alpha-Al$_2$O$_3$, H at an interstitial site neighboring Cl substituting for O, charge 0, C1 symmetry, atom: the defect's H, with 2 Al as neighbours by r2SCAN → bond angle Al-H-Al 178 degrees